First-principles data

Crystal & Symmetry & Case & Functional & Remark & Result \\
\hline
ZrPdSn & Pnma & (100) surface, 13.0 Å film & vdW-DF2 & - & density of states within about 0.2 eV of the Fermi level 0.606 states/eV per atom \\
CrB$_2$ & R$\bar{3}$m, #166 & (11$\bar{2}$0) facet, film thickness 7.2 Å & DFT-PBEsol & - & density of states within about 0.2 eV of the Fermi level 0.458 states/eV per atom; spin polarisation near the Fermi level 26.55 %; largest spin moment on one atom 0.985 μB \\
Al$_7$Ga$_2$W$_2$ & C2/m, #12 & (010) facet, film thickness 12.2 Å & rMS-RPBEl & - & density of states within about 0.2 eV of the Fermi level 0.504 states/eV per atom \\
Rh2Pt & I4/mmm & - & DFT-HSE06 & - & density of states within about 0.2 eV of the Fermi level 1.054 states/eV per atom; mean Fermi velocity 5.651 10⁵ m/s \\
MnBaP & P4/nmm, #129 & (100) facet, film thickness 7.5 Å & HSE03 & - & density of states within about 0.2 eV of the Fermi level 0.477 states/eV per atom; spin polarisation near the Fermi level -38.93 %; largest spin moment on one atom 3.286 μB \\
ThAu2In & - & (110) film, about 12 Å thick, with Pd for the outermost Au & HSEsol & - & density of states within about 0.2 eV of the Fermi level 0.393 states/eV per atom \\
Ir$_2$Cr & Cmcm, #63 & - & DFT-HSE06 & - & density of states within about 0.2 eV of the Fermi level 0.545 states/eV per atom \\
ZnCo$_4$ & I4/m, #87 & (110) facet, film thickness 3.9 Å & DFT-r2SCAN & - & density of states within about 0.2 eV of the Fermi level 0.743 states/eV per atom; spin polarisation near the Fermi level -66.90 %; largest spin moment on one atom 2.052 μB \\
La$_6$SbBi$_5$ & C2/m, #12 & (010) facet, film thickness 20.8 Å & HSE12s & - & density of states within about 0.2 eV of the Fermi level 0.168 states/eV per atom \\
PdIr$_2$Y$_4$ & R$\bar{3}$m, #166 & (10$\bar{1}$1) facet, film thickness 12.3 Å & optB88-vdW & - & density of states within about 0.2 eV of the Fermi level 0.708 states/eV per atom \\
In$_2$Au$_6$Pd & C2/m, #12 & (100) facet, film thickness 8.9 Å & DFT-HSE06 & doubtful & density of states within about 0.2 eV of the Fermi level 0.223 states/eV per atom \\
Ni$_4$Co & I4/m, #87 & (001) facet, film thickness 5.2 Å & DFT (LDA) & - & density of states within about 0.2 eV of the Fermi level 1.522 states/eV per atom; spin polarisation near the Fermi level -71.45 %; largest spin moment on one atom 1.884 μB \\
AlZnNi$_4$Hf$_2$ & P$\bar{3}$m1, #164 & (10$\bar{1}$0) facet, film thickness 7.0 Å & DFT-HSE06 & - & density of states within about 0.2 eV of the Fermi level 0.334 states/eV per atom \\
Al$_2$IrHf & Cmcm, #63 & (010) facet, film thickness 14.3 Å & DFT-PBEsol & - & density of states within about 0.2 eV of the Fermi level 0.415 states/eV per atom \\
Ga$_4$ZnMg$_3$ & Immm, #71 & - & vdW-DF3-opt1 & - & density of states within about 0.2 eV of the Fermi level 0.357 states/eV per atom \\
NiSc$_2$Mg & P4/mmm, #123 & - & HSE12s & - & density of states within about 0.2 eV of the Fermi level 0.585 states/eV per atom; mean Fermi velocity 4.493 10⁵ m/s \\